{"compound": "tetragonal BaTiO3", "space_group": "P4mm", "system": "-1% biaxial strain in the (001) plane", "method": "rigid-ion Morse (force field)", "remark": "doubtful", "E_strain [meV atom⁻¹]": 1.741, "average of the two in-plane principal stresses (tension taken as positive) [GPa]": -2.186}
{"compound": "NiCoSi4", "space_group": "Imma, #74", "method": "DFT-PBE", "calculated density [g/cm^3]": 4.895, "mean NN distance [Å]": 2.314, "length of lattice vector a [Å]": 7.611, "b [Å]": 10.77, "lattice constant c [Å]": 7.615}